Simulation summary

Hf4ZrS10 (C2/m), +3% shear strain between [010] and [001]
functional: evGW0@r2SCAN
calculated minimum direct energy gap: 2.057 eV